Computed values

crystal & space group & system & method & remark & result \\
\hline
Hg7RuTe16Tl16 & P1, #1 & - & r2SCAN+rVV10 & the magnetic order is undecided & maximum on-site magnetic moment 1.27 μB; saturation magnetization 0.02 T; energy advantage of parallel spin alignment over the best alternative arrangement -1 meV per magnetic atom \\
Li2PdPt & R3m, #160 & - & r2SCAN & - & density 9.60 g/cc; E_compound − E_competing phases 4 meV atom⁻¹; E_coh 3.76 eV atom⁻¹; D(E_F) 0.29 per eV per atom \\
ordered ScGa0.5Al0.5(111) surface & Fm-3m, #225 & - & PBEsol & - & electron work function 3.9 eV \\
AsCuGeTe & R3m, #160 & Ni_i & r2SCAN+rVV10 & with one Cu atom pushed out of its site & ΔV on adding one Ni atom 8.5 Å³ \\